{"compound": "amorphous InGaZnO4 (cooled at 3 K/ps)", "system": "O atom (bonded to 1 In, 1 Ga and 1 Zn; 3.97 Å from the defect) at an O vacancy holding one H (charge +1; as H on metal; the missing O was bonded to 2 In and 1 Zn; nearest metals Zn at 2.1 Å, In at 2.1 Å, In at 2.1 Å, Ga at 3.0 Å and Zn at 3.5 Å)", "method": "DFT (r2SCAN)", "remark": "not checked against measurements; a learned potential made the glass; without the cell's charged background, about 0.2 eV higher per unit of positive charge; with the core hole its sign may differ", "initial-state chemical shift of the O 1s binding energy from its mean in the defect-free film [eV]": -0.41, "O 1s BE shift (initial state only, same atom, defective minus pristine) [eV]": -0.08}